DFT results

Compound, System, Method, Remark, Result
"HfO2 (monoclinic, (010) orientation) between TiN(001) electrode layers", N atom (bonded to 1 N at 1.40 Å and 4 Ti at 1.99 to 2.15 Å; 2.4 Å from the defect's centre; 0.4 Å into the electrode from the electrode's outer plane) at interstitial F (2.3 Å into the electrode from the electrode's outer plane) in a stack, PBEsol ΔSCF on r²SCAN geometries, "atoms' shifts narrowly missed their lab check; one small model of the interface; the stack has a lower, rebuilt form; includes a wider rearrangement of the stack; atoms move off their sites", N 1s chemical shift relative to the same atom in the absence of the defect 1.00 eV; initial-state contribution to the N 1s core-level shift relative to the same atom without the defect 0.69 eV; contribution of final-state screening to the nitrogen 1s XPS shift compared with the same atom without the defect 0.31 eV
bare GaAs(110), "N atom (bonded to 2 C and Sn, and to Ga of the surface) of intact adsorbed Sn(NMe2)4, coverage 0.74 per nm²", PBEsol ΔSCF on r²SCAN+rVV10 geometries, "not checked against measurements; partly dissociated, with a bond stretched by over 18%", N 1s BE shift vs. N bonded to 2 C and Sn in Sn(NMe2)4(g) 0.28 eV
"dried a-SiO2 with strained, exposed Si atoms and 1.4 free OH groups per nm²", "N atom (in C8H24N4Ta; bonded to 2 C and Ta; accepting an H bond from O; one of 4 alike) of reacted Ta(NMe2)5 (split into C8H24N4Ta (on O) and C2H6N (on Si)), coverage 0.69 per nm²", r²SCAN ΔSCF on r²SCAN+rVV10 geometries, "not checked against measurements; one small patch, and a learned potential made the glass; the surface is metastable, as it has a lower form; other products may be lower", "nitrogen 1s core-level binding-energy shift relative to N bonded to 2 C and Ta in gaseous Ta[N(CH3)2]5, mean of 5 atoms of this kind 0.59 eV; ΔBE_initial(N 1s) vs. N bonded to 2 C and Ta in gas-phase Ta(NMe2)5, 5-atom mean 1.26 eV; screening part of the nitrogen 1s chemical shift, ref. N bound to 2 C and Ta in gaseous PDMAT, averaged over 5 such atoms -0.67 eV"
"(2×1)-reconstructed Ge(100) surface with one Ge–OH and one Ge–H per dimer, all Ge–OH on the same side of the row", "N atom (in C8H25HfN4; bonded to H, 2 C and Hf) of reacted Hf(NMe2)4 (turned into C8H26HfN4O (with H2O from the slab, on Ge and O)), coverage 0.78 per nm²", PBEsol ΔSCF on r²SCAN+rVV10 geometries, not checked against measurements; other products may be lower, N 1s binding energy minus that of N bonded to 2 C and one Hf in Hf(NMe2)4 gas 1.51 eV
Si3N4 on Si(001), N atom (bonded to 3 Si at 1.74 to 1.78 Å; 4.3 Å from the defect's centre; 4.5 Å into the amorphous Si3N4 from the interface) at an N vacancy (charge +1; 1.6 Å into the amorphous Si3N4 from the interface) in a stack, r²SCAN ΔSCF on HSE06 geometries, atoms' shifts narrowly missed their lab check; one small model of the interface, N 1s chemical shift relative to the same atom in the absence of the defect 0.25 eV
amorphous InGaZnO4 with 6.9 OH groups/nm², "N atom (in C6H16HfN2; bonded to 2 C and Hf) of the adsorbed product of the step O-H* + O-Hf(NEtMe)3* → (O)2Hf(NEtMe)2* + HNEtMe (earlier: Hf(NEtMe)4 binds at O-H and loses NEtMe as HNEtMe), coverage 0.86 per nm²", HSE06 ΔSCF on r²SCAN+rVV10 geometries, "not checked against measurements; one small patch, and a learned potential made the glass; the surface is metastable, as it has a lower form; the product may have lower forms", N 1s binding energy shift vs. N bound to 2 C and Hf in gaseous TEMAH 0.16 eV
bare Cu(111), "N atom (bonded to 2 C and As, and to Cu of the surface) of intact adsorbed As(NMe2)3, coverage 1.14 per nm²", RPBE ΔSCF on r²SCAN+rVV10 geometries, not checked against measurements, "core-level N 1s binding-energy shift (relative to N bonded to 2 C and As in gaseous As(NMe2)3, after adding the adsorbate-free surface's work function) 0.03 eV"
hexagonal boron nitride, "nitrogen–magnesium defect pair (NB–MgB), at the measured lattice, charge -1, atom: N with 2 B at 1.38 to 1.39 Å and 1 Mg at 1.91 Å, 1.6 Å from the defect", HSE06 ΔSCF on r²SCAN geometries, such values missed their lab check, change in nitrogen 1s binding energy from its perfect-crystal value -3.28 eV